{"formula": "wurtzite aluminium nitride", "case": "Cl incorporated on the N sublattice (Cl_N), net spin 1 μB at charge +1 and 0 μB at charge 0, in a metastable form at charge 0", "xc": "DD-r²SCAN", "configuration coordinate displacement ΔQ for the +1/0 transition [amu^½ Å]": 1.47, "maximum atomic displacement between charge states +1 and 0 [angstrom]": 0.14}